DFT results

We ran HSE06-D3//r2SCAN+rVV10 on SiH2(NHtBu)2 adsorbed on bare β-Ga2O3(010) (coverage 0.49 per nm², reacted: split into SiC4H11N (on Ga and O) and C4H11N (unbound), 1 Si-H and 1 Si-N bonds opened and 1 N-H bond formed) (remark: not checked against measurements; the surface is metastable, as it has a lower form; other products may be lower) and found that its reactive adsorption energy from the gas (negative if exothermic) is -3.81 eV.
We ran rev-vdW-DF2 on an ordered monolayer of the alkyne C20H38 (R-C≡CH → RCC* + ½ H2, R = octadecyl) on clean Ir(111) (4.49 molecules/nm², 2 per cell) (remark: this kind of calculation missed its lab check; such tilts were far too large) and found that its mean tilt of the tails from the surface normal is 38 degrees.
We ran RPBE on r2SCAN geometries on Ge on Si's site in Ni3Si (space group Pm-3m) (rich limits set by the pure elements or spontaneous vacancies, ignoring other compounds) (remark: not checked against measurements) and found that its solution energy (Ni-rich, Ge from bulk Ge) is -1.00 eV and its solution energy (Si-rich, Ge from bulk Ge) is 0.70 eV.
We ran r2SCAN ΔSCF on Cl on O's site next to F on O's site in monoclinic ZrO2 (space group P21/c) (charge 0, on the O site with 3 Zr at 2.05 to 2.16 Å, atom: Cl with 4 Zr at 2.46 to 3.13 Å, 1 F at 2.59 Å and 8 O at 2.72 to 3.06 Å, part of the defect) (remark: such values missed their lab check, which had only other elements) and found that its core-level Cl 2p binding-energy shift (relative to Cl on O's site at charge +1) is -0.35 eV, its initial-state part of the Cl 2p shift (relative to Cl on O's site at charge +1) is -0.24 eV and its final-state (screening) part of the Cl 2p shift (relative to Cl on O's site at charge +1) is -0.11 eV.